DFT results

amorphous SiO2 with a methylated surface, used as a model of SiOCH, having 2.8 Si-CH3 and 1.4 OH per square nanometer, reaction [CH3O3S]* + Ru(EtCp)2 → EtCp* + [CH3O3S]Ru(EtCp) (Ru(EtCp)2 = bis(ethylcyclopentadienyl)ruthenium) at a full inhibitor layer of methanesulfonic acid (bound by MeSO3H + OH* → CH3SO3* + H2O; 0.7 per nm²), 1.45 nm² cell, gas at 10 Pa | transition-state theory on rev-vdW-DF2//r2SCAN+rVV10 (remark: not checked against measurements; a higher saddle may lie on the way; from a constrained structure, not a true saddle; one patch of a glass that a learned potential made; the slab may have a lower form; with estimated vibrations) | log10 of the net rate per site in s⁻¹, ignoring competing reactions (150 °C): -41.3 | log10 of the net rate per site in s⁻¹, ignoring competing reactions (250 °C): -33.7 | log10 of the net rate per site in s⁻¹, ignoring competing reactions (350 °C): -28.4
amorphous Si3N4 with 4.3 NH2 and 4.3 NH per nm², reaction N-H* + MoO2Cl2 → N-MoO2Cl* + HCl at a full inhibitor layer of benzotriazole (bound by benzotriazole + NH2* → C6H4N3* + NH3; 3.4 per nm²), 1.16 nm² cell, gas at 10 Pa | transition-state theory on optB88-vdW//r2SCAN+rVV10 (remark: not checked against measurements; a higher saddle may lie on the way; an unconfirmed saddle; its edge-sharing tetrahedra may be unusually reactive; one patch of a glass that a learned potential made; other bonds change too; the by-product is still bonded; the slab has a lower form; with estimated vibrations) | log10 of the net rate per site in s⁻¹, ignoring competing reactions (250 °C): -8.8 | log10 of the net rate per site in s⁻¹, ignoring competing reactions (400 °C): -7.0 | log10 of the net rate per site in s⁻¹, ignoring competing reactions (550 °C): -5.8